Q: What does WC give for Co2GaAl in P4/mmm (-0.8% biaxial strain in the (100) plane)?
A: The DOS within ~0.2 eV of EF is 0.527 states/eV per atom and the Fermi velocity averaged over the Fermi surface is 2.543 10⁵ m/s.

Task: estimate the PW91 result for MoWN2 in P-3m1 (-3.6% uniaxial strain along [0001], other dimensions held).
Answer: DOS within ~0.2 eV of EF 0.413 states/eV per atom and Fermi velocity averaged over the Fermi surface 7.478 10⁵ m/s